{"formula": "Ti4MnPd3", "sg": "#123", "xc": "MACE-MPA-0 (machine-learned potential)", "bulk modulus [GPa]": 152}